Formula  Symmetry  System  Theory  Remark  Result
ytterbium-doped GaN, rocksalt phase, doping level 16.7% of cation sites  -  stress-free, Ga40Yb8N48 SQS supercell, one configuration  LDA  the same calculation in r2SCAN+rVV10 missed its lab check  energy difference from the wurtzite phase, E − E_wurtzite 606.5 meV per formula unit
anatase cell of 16 TiO2 units with 1 Sc and 1 Ta occupying Ti positions  -  most favorable arrangement found, no external stress  PBEsol  the same calculation in r2SCAN+rVV10 missed its lab check; these methods wrongly put other TiO2 phases below rutile  energy relative to rutile -56.0 meV per formula unit
antimony-doped SiGe (F-43m) with a dopant concentration of 2.2×10²⁰ atoms/cm³ (0.926% of the silicon replaced)  -  chemically ordered alloy, periodic neutral impurities, r2SCAN lattice of the undoped host, spin-orbit coupling neglected  LAK on r2SCAN geometries  the same calculation in HSE06 missed its lab check  electron effective mass from the plasma frequency (undoped host, rigid bands, same n) 0.319 m₀; unscreened plasma energy of the undoped host in the rigid-band approximation at the same electron concentration 0.968 eV
Al  Fm-3m  under (110)[1-10] shear, all other stress components relaxed  PBEsol  not checked against measurements; in r2SCAN an instability sets in before the peak  critical engineering shear strain at the stress peak 21 %
InGaZnO4 in the amorphous state  -  In atom (neighbours O at 2.12, 2.14, 2.20 and 2.25 Å; H at 1.87 Å; nearest metal Zn at 2.98 Å; 1.87 Å from the defect) at an O vacancy holding one H (charge +1; as H on metal; the missing O was bonded to 2 In and 2 Zn; nearest metals In at 2.0 Å, Zn at 2.2 Å, Zn at 2.2 Å, In at 2.6 Å and Zn at 3.2 Å)  LAK on r2SCAN geometries  such values missed their lab check, which had only other elements; a learned potential made the glass  ¹¹⁵In quadrupole coupling C_Q (eQV_zz/h) 278 MHz; η_Q 0.37
BPSG with an atomic ratio B:P:Si = 3:2:14 (modeled as Si28B6P4O75)  -  reaction P-O + H2 → P-H + H-O of one molecule with one P-O bond, single site picked for low TS energy, d(P–O) = 1.56 Å, attacked P coordination 4 O, leaving O coordination 1 P + 1 Si, ∠P–O–Si = 152°  PBE0-D3(BJ) on r2SCAN+rVV10 geometries  the glass is a bond-switching model; the highest of 3 saddles; the H passes by way of another atom; a higher saddle may lie on the way  calculated band gap E_g at Γ for the transition structure 6.96 eV
Mg+Si co-substituted AlN in the zinc blende structure (cation site fractions: Mg 12.5%, Si 12.5%)  -  stress-free, Al36Mg6Si6N48 SQS supercell, one configuration  r2SCAN  not checked against measurements  unit-cell edge length a 4.380 angstrom
α-cristobalite SiO2(101) with 4.9 single silanols per nm²  -  reaction O-SiH2(NHtBu)* + H → O-SiH(NHtBu)* + H2 (hydrogen abstraction by a radical; following O-H* + SiH2(NHtBu)2 → O-SiH2(NHtBu)* + tBuNH2; the grafted Si is bonded to one O of the surface), 1.63 nm² cell  RPBE//r2SCAN+rVV10  not checked against measurements  overall reaction energy ΔE (isolated reactants → isolated products) -0.74 eV; energy change on going from infinitely separated reactants to surface-bound products, before any desorb -0.69 eV; energy required to desorb the gaseous product -0.05 eV
Ga2O3 in the amorphous state  -  O atom (neighbours Ga at 1.84 Å (which has 4 O), Ga at 1.87 Å (4 O), Ga at 2.08 Å (5 O); 3.33 Å from the defect) at an O vacancy (charge +2; the missing O was bonded to 3 Ga; nearest metals Ga at 2.2 Å, Ga at 2.3 Å, Ga at 2.7 Å, Ga at 3.3 Å and Ga at 3.8 Å)  r2SCAN ΔSCF  not checked against measurements; a learned potential made the glass; without the cell's charged background, about 0.2 eV higher per unit of positive charge  O 1s XPS binding energy shift vs. the mean over O atoms in the defect-free film 0.23 eV
isolated system of two neutral gold atoms  -  zero of energy at infinitely separated atoms, lowest electronic state obtained  scalar-relativistic MP2  not checked against measurements  pair potential V(r) at r = 2.4 Å -2.460 eV
TiO2(101) (anatase, clean surface)  -  ordered monolayer of the thiol C4H10S (R-SH → RS* + H*, R = butyl, H* on a surface anion), Γ = 2.58 molecules nm⁻², 1/cell  rev-vdW-DF2  this kind of calculation missed its lab check; such changes were mostly too negative; protons moved, so the layer isn't quite the equation's product  work function change upon coating (vacuum level shift, no band bending) -1.33 eV
AlClF2(ads) → AlF2(ads) + Cl(ads) on Al-terminated γ-TiAl(110)  -  -  r2SCAN+rVV10//rev-vdW-DF2  this method puts whole depositions too far uphill; the slab's lower magnetic state isn't used  reaction energy with each species adsorbed separately 0.53 eV